Computed values

At the r²SCAN level, AlZn2Ni3 (P4/mmm) shows a wavelength of the reflectance dip of 400 nm and a R_min at the reflectivity dip of 31 %.
At the r²SCAN level, Zn3Au2Cu3 (Pmmm) shows a wavelength of the reflectance dip of 460 nm and a R_min at the reflectivity dip of 56 %.
At the r²SCAN level, AgCa (Cmcm) shows a wavelength of the reflectance dip of 740 nm and a R_min at the reflectivity dip of 67 %.
At the r²SCAN level, Au6Cu5Sc (Cmmm) shows a wavelength of the reflectance dip of 500 nm and a R_min at the reflectivity dip of 55 %.
According to r2SCAN+rVV10, La4YP5 (I4/m) has a wavelength of the reflectance dip of 480 nm and a R_min at the reflectivity dip of 30 %.
According to r²SCAN, IrTi3 (Immm) has a wavelength of the reflectance dip of 400 nm and a R_min at the reflectivity dip of 47 %.
At the r²SCAN level, SnTi4GeN2 (P-6m2) shows a wavelength of the reflectance dip of 700 nm and a R_min at the reflectivity dip of 51 %.
At the r²SCAN level, Ni3PtAl4 (R3) shows a wavelength of the reflectance dip of 610 nm and a R_min at the reflectivity dip of 44 %.
At the r²SCAN level, IrGa3 (Cmcm) shows a wavelength of the reflectance dip of 490 nm and a R_min at the reflectivity dip of 46 %.
At the r²SCAN level, InY3N (Pm-3m) shows a wavelength of the reflectance dip of 480 nm and a R_min at the reflectivity dip of 46 %.
At the r²SCAN level, Fe4Ni (Fmmm) shows a wavelength of the reflectance dip of 400 nm and a R_min at the reflectivity dip of 50 %.
According to r²SCAN, AlVMn2 (P4/mmm) has a wavelength of the reflectance dip of 610 nm and a R_min at the reflectivity dip of 45 %.
According to r²SCAN, InSr (Pmma) has a wavelength of the reflectance dip of 600 nm and a R_min at the reflectivity dip of 53 %.
According to r²SCAN, GeIrO4 (Cmmm) has a wavelength of the reflectance dip of 720 nm and a R_min at the reflectivity dip of 8 %.
According to r²SCAN, TiTaCrRh (P4mm) has a wavelength of the reflectance dip of 410 nm and a R_min at the reflectivity dip of 51 %.
According to r²SCAN, Rh2MgSb (Fm-3m) has a wavelength of the reflectance dip of 470 nm and a R_min at the reflectivity dip of 38 %.
At the r2SCAN+rVV10 level, PdBaAs (P-6m2) shows a wavelength of the reflectance dip of 730 nm and a R_min at the reflectivity dip of 28 %.
At the r²SCAN level, Zr4PtCu (Cmmm) shows a wavelength of the reflectance dip of 530 nm and a R_min at the reflectivity dip of 58 %.
At the r²SCAN level, Ti2MoNi (Fm-3m) shows a wavelength of the reflectance dip of 550 nm and a R_min at the reflectivity dip of 52 %.
At the r²SCAN level, InTa4SiC2 (P-6m2) shows a wavelength of the reflectance dip of 400 nm and a R_min at the reflectivity dip of 45 %.
According to r²SCAN, Cu2ThKP2 (P-3m1) has a wavelength of the reflectance dip of 500 nm and a R_min at the reflectivity dip of 31 %.
According to r²SCAN, AgMgLaCa (F-43m) has a wavelength of the reflectance dip of 420 nm and a R_min at the reflectivity dip of 37 %.
According to r²SCAN, InCu5Sc6 (Cmmm) has a wavelength of the reflectance dip of 500 nm and a R_min at the reflectivity dip of 35 %.
According to r²SCAN, ZrTi4Rh5 (P4/mmm) has a wavelength of the reflectance dip of 510 nm and a R_min at the reflectivity dip of 42 %.